We ran GGA-PBEsol on ordered Rb$_{0.5}$K$_{0.5}$Se$_{0.5}$S$_{0.5}$ (P3m1, trigonal) (remark: without LO-TO splitting) and found that its highest Γ-point phonon frequency is 351 cm^-1.